formula	space group	system	functional	remark	result
Fe(acac)3 adsorbed on α-cristobalite SiO2(101) with 4.9 single silanols per nm²	-	intact molecule, surface coverage 0.61 nm^-2	r2SCAN+rVV10	-	deformation energy of the surface 0.26 eV; deformation energy of the adsorbate 0.09 eV; interaction energy of the deformed adsorbate and surface -1.85 eV; nonlocal dispersion term of the adsorption energy -0.60 eV
diamond cubic Si	Fd-3m	B on Si's site next to Te on Si's site, charge +1, C3v symmetry, local vibrational mode: the only one, 2-fold degenerate	DFT-r2SCAN	-	harmonic wavenumber 639 cm-1; harmonic wavenumber (64-site cell, one k-point) 645 cm-1; harmonic wavenumber (¹⁰B in place of ¹¹B at the defect's B) 664 cm-1
the aqueous reaction HCl + Ti(OH)3(NH2) → NH3 + TiCl(OH)3	-	undissociated molecules at 1 mol/L in pure water, no explicit solvent	ωB97M-V/C-PCM//B3LYP-D4	checked against only a few measurements	Gibbs energy of reaction at 25 °C -55.8 kJ/mol
N occupying the oxygen site in a-InGaZnO₄	-	defect charge state 0, N forming bonds of 1.90 Å with Zn and of 2.14 and 2.15 Å with In	DFT-r2SCAN	a learned potential made the glass	Bader charge of that N -1.17 e
amorphous TiO₂ with 4.1 OH/nm²	-	reaction [C2H3O2]* + Ru(tmm)(CO)3 → [C2H3O2]Ru(tmm)(CO)2* + CO (Ru(tmm)(CO)3 = tricarbonyl(trimethylenemethane)ruthenium) at a full inhibitor layer of acetic acid (bound by AcOH + OH* → C2H3O2* + H2O; 4.1 per nm²), less one molecule per cell,, 1.46 nm² supercell, gas pressure 10 Pa	transition-state theory on ωB97M-V//r2SCAN+rVV10	not checked against measurements; an unconfirmed saddle; its electronic state is in doubt; one patch of a glass that a learned potential made; with estimated vibrations	log10 of the net rate per site in s⁻¹, ignoring competing reactions (150 °C) -13.6; log10 of the net rate per site in s⁻¹, ignoring competing reactions (250 °C) -11.3; log10 of the net rate per site in s⁻¹, ignoring competing reactions (350 °C) -9.6
fluorinated wurtzite ZnO(0001), with 5.6 bridging F per nm²	-	etch step *ZnF2 + HCl(g) → *ZnF2-Cl + H (on 1 F) (HCl splitting its H-Cl bond), 1.08 nm² cell	rev-vdW-DF2//r2SCAN+rVV10	not checked against measurements; other bonds change too; the polar slab has an unscreened field; the product isn't quite the equation's	reaction energy (from the separated reactants to the product) -1.03 eV
N(CH₃)₃* → CH₃N(CH₂)CH₃* + H* on Cu(111)	-	-	RPBE//rev-vdW-DF2	-	energy of the transition state relative to the gas-phase reactant 1.16 eV
gaseous AlMe2(OH2)⁻	-	singlet, in loosely held pieces, anion of: aquadimethylaluminium	ωB97X-D3(BJ)	-	Hirshfeld charge on the Al atom -0.02 e